crystal  symmetry  system  functional  result
Zr₅C₂N₃  P6̄m2  fixed Nb₅C₂N₃ cell  DFT (r2SCAN)  mean distance to the nearest neighbour 2.233 Å; mean distance from the Zr site to its 6 nearest neighbours 2.244 Å
rock-salt barium oxide  Fm3̄m  under biaxial strain of +1% in the (110) plane, other dimensions fixed  hybrid DFT (HSE06)  mean distance to the nearest neighbour 2.778 Å; shortest distance from O to its first shell of neighbours 2.778 Å; longest distance from O to its first shell of neighbours 2.792 Å